Computed values

* GaAl₂BAs₄ (space group Pm): r2SCAN meta-GGA calculated minimum vertical band gap 1.125 eV
* SrNb₂Si₂C (space group P4/mmm): DFT (PBEsol) formation energy from the elements -0.5 eV atom⁻¹